Formula; Case; Theory; Remark; Result
freestanding HfO2 membrane with (011) faces and 8 cation layers, derived from the polar oIII polymorph (Pca2_1); P ∥ c, Cl⁻(ads) on the P+ face and H⁺(ads) on the P− face, 1 of each per 37 Å² cell; PBEsol on r2SCAN+rVV10 geometries; not checked against measurements; "E_surf (mean of both faces, relative to the crystal and free HCl at 0 K) 1.07 J/m²; energy measured from the monoclinic (P21/c) bulk and a reservoir of free HCl at 0 K 370.9 meV per cation; ΔE_bulk of the parent phase relative to the m-phase (P21/c) 60.0 meV per cation"
freestanding Hf0.5Zr0.5O2 membrane with (010) faces and 4 cation layers, derived from the polar oIII polymorph (Pca2_1); polar axis c, Hf and Zr in alternate planes, in-plane lattice relaxed, with areas as cut, bare; PBEsol on r2SCAN+rVV10 geometries; not checked against measurements; "E_surf (mean of both faces) 1.76 J/m²; energy with respect to the bulk monoclinic (P21/c) phase 785.2 meV per cation; ΔE_bulk of the parent phase relative to the m-phase (P21/c) 55.2 meV per cation; magnitude of the vacuum-level offset between the two faces 0.00 eV"
free-standing (111) slab of monoclinic (P21/c) ZrO2 with 3 cation layers; 4 O replaced by 2 F apiece on each surface per 49 Å² cell; r2SCAN+rVV10; not checked against measurements; "E_surf (mean of both faces, relative to the crystal and free HF and H2O at 0 K) -0.84 J/m²; formation energy relative to bulk monoclinic P21/c and gas-phase HF and H2O at 0 K -429.5 meV per cation; reaction energy relative to the bare film per O replaced by 2 F, consuming HF and releasing H2O (negative if favorable) -1.832 eV; magnitude of the vacuum-level offset between the two faces 0.00 eV; IP − IP_bare (each from the bulk valence band edge and averaged over both faces) 2.37 eV"